DFT results

Ti8In in I4/mmm
functional: PET-MAD-S 1.6 (machine-learned potential)
formation energy per atom: -0.1 eV per atom

Zn$_3$SeTe$_2$ in Cc, (010) face, film 6.3 angstroms in thickness
functional: GGA-PBEsol
electron affinity χ: 3.8 eV

Zr5Zn in P4/mmm
functional: SevenNet-l3i5 (machine-learned potential)
B$_0$: 90 GPa

1T-TiSe2 in P-3m1, Mo substituting for Ti, 1 in 9
functional: rVV10
substitution energy: 2.4 eV